Simulation summary

r2SCAN+rVV10 predicts that MnPtTe$_{2}$S [P$\bar{3}$m1, #164] has a net moment of 0.0 μB per atom.